Computed values

* monoclinic Bi2Pt2Rb3CsSb2 (space group Cm), 2:2 superlattice: r2SCAN formation energy -0.54 eV per atom
* monoclinic Pb2AgCuNi4 (space group P2_1/m), 2:2 superlattice: PBEsol volume 14.3 Å³ per atom
* rhombohedral PbSrBr (space group R-3m): PBEsol (remark: doubtful) lattice constant c 30.08 Å
* tetragonal TlZn2Nb (space group P4/mmm): MGGAC density of states within about 0.4 eV of the Fermi level 0.255 states/eV per atom
* monoclinic ordered Ba0.5Sr0.5S3 (space group Pc), 2:2 superlattice: HSE06 formation energy -1.15 eV per atom
* monoclinic PbSnSb2O4ICl (space group Cm), 2:2 superlattice: PBEsol electron effective mass 0.34 electron masses
* 2H-tantalum(IV) sulfide: HSE06+D3(BJ) density of states within about 0.4 eV of the Fermi level 0.526 states/eV per atom
* Ag3Sn (space group Imm2): PBEsol density of states within about 0.4 eV of the Fermi level 0.279 states/eV per atom
* MgCaSbI, nanosheet, 2L, parallel, top-layer I over bottom-layer Sb: LDA ionization energy 5.52 eV
* hexagonal close-packed lutetium: HSE06 calculated band gap 0.00 eV; vs experimental value: band gap 0 eV (a metal, no gap)
* orthorhombic Cu4Ge2Se3S3 (space group Pmm2), 2:2 superlattice: r2SCAN mean distance from S to its 4 nearest neighbours 2.292 Å
* hexagonal Cu2Ti (space group P6/mmm): PET-OMat-S (machine-learned potential) formation energy -0.12 eV per atom
* orthorhombic Ni3Ir3ZrHf (space group Pmm2), 1:1 superlattice: MACE-MPA-0 (machine-learned potential) elastic Debye temperature 381.2 K
* hexagonal Pd2S (space group P6_3/mmc): PET-MAD-S 1.6 (machine-learned potential) shear modulus (Hill average) 30.17 GPa, Young's modulus (Hill average) 84.63 GPa, elastic constant C11 163.8 GPa, elastic constant C12 126.2 GPa, elastic constant C13 132.2 GPa, elastic constant C33 212.1 GPa
* tetragonal AlFeMn2 (space group P4/mmm): HSE06 magnetic moment 2.27 μB per atom
* BeMgCdSSe2 (space group Pmn21), 2 + 2 superlattice: HSE06 electron effective mass 0.21 electron masses
* orthorhombic RuMoSi (space group Pnma): WC density of states within about 0.4 eV of the Fermi level 0.826 states/eV per atom
* tetragonal Pt2FeW (space group P4/mmm): AM05 density of states within about 0.4 eV of the Fermi level 0.692 states/eV per atom, spin polarisation near the Fermi level -32.76 %, largest spin moment on one atom 2.911 μB
* monoclinic Co2Ti4ScY (space group Pm), 1:1 superlattice: r2SCAN formation energy -0.09 eV per atom
* TiB (space group Cmcm): r2SCAN density of states within about 0.4 eV of the Fermi level 0.516 states/eV per atom
* Pt2Cu3Au3 (space group P2/m), 1 + 1 superlattice: OFR2 (remark: doubtful: it includes the strain energy of another functional's geometry) formation energy -0.07 eV per atom
* Y6Ru4ZnCd (space group P4/mmm), 2 + 2 superlattice: r2SCAN (remark: doubtful: differences from other cells or methods may come from unequal k-meshes, smearings or other settings) density of states within about 0.4 eV of the Fermi level 0.601 states/eV per atom
* BaAg2SbAs (space group I4mm), 3 + 3 superlattice: r2SCAN density of states within about 0.4 eV of the Fermi level 0.314 states/eV per atom
* tetragonal AgRu4MoNbTi (space group P4mm), 2:2 superlattice: MS-PBEl formation energy -0.14 eV per atom